Simulation summary

r2SCAN predicts that Y2CrNiSi2C [Cm] has a d ln M/d ln V of 2.34 and a bulk modulus −V(∂P/∂V) of 124 GPa.
r2SCAN gives Fe3Co4Ge2 [P-3m1, trigonal] a d ln M/d ln V of 0.81 and a bulk modulus −V(∂P/∂V) of 182 GPa.